DFT results

With HSE03, we obtain for Co2Ag2Sn3 [Amm2] a calculated E<sub>gap</sub> of 0.00 eV.
Calculations on KBiNb2O6 [I-42m] with LAK yield a DOS near E<sub>F</sub> (about ±0.2 eV) of 0.367 states/eV per atom.
Calculations on rhombohedral AgCO<sub>3</sub> [R-3c, no. 167] (+1% biaxial strain parallel to (0001)) with CHGNet 0.3.0 (machine-learned potential) yield a strain energy of 0.381 meV/atom and an average in-plane normal stress (+ tensile, − compressive) of 0.488 GPa.
Calculations on monoclinic Bi<sub>6</sub>S<sub>2</sub>Te<sub>7</sub> [C2/m, no. 12] (-3% biaxial strain parallel to (100)) with r²SCAN+D3(BJ) yield an a of 22.04 Å, a unit-cell parameter b of 4.183 Å, a cell parameter along the c axis of 13.85 Å, a mass density of 7.310 g/cm³, an average nearest-neighbor distance of 2.944 Å and a shortest Bi–neighbor distance in the first coordination shell of 2.724 Å.
Calculations on tetragonal Fe<sub>2</sub>AuPdNi<sub>4</sub> [P4/mmm, no. 123] with LDA yield an incompressibility of 232 GPa.
With PBEsol, we obtain for orthorhombic Ag<sub>5</sub>Pt<sub>4</sub>Ni [Pmmm, no. 47] a magnetic moment per atom of 0.04 Bohr magnetons per atom.
With HSE06, we obtain for MnPt2Al [Cmmm] (remark: not the ground state) a lowest zone-centre optic mode frequency (negative when imaginary) of 27.67 cm⁻¹.
With PBEsol, we obtain for orthorhombic SrAg<sub>2</sub>Pt [Cmcm, no. 63] a lowest zone-centre optic mode frequency (negative when imaginary) of 53.00 cm⁻¹.